| formula | symmetry | system | theory | remark | ¹³C Fermi contact term a [MHz] | dipolar part of the ¹³C hyperfine interaction, (A∥ − A_iso)/2 [MHz] |
|---|---|---|---|---|---|---|
| C | Fd-3m | N on C's site next to S on C's site, charge +2, spin 1/2, about C3v symmetry, nucleus: C with 3 C at 1.52 to 1.53 Å and 1 S at 1.68 Å, 2.95 Å from the atom with the most spin, mean of 3 alike | r²SCAN on HSE06 geometries | in a test radical the isotropic part was over 25% off the all-electron value | -6.88 | 1.52 |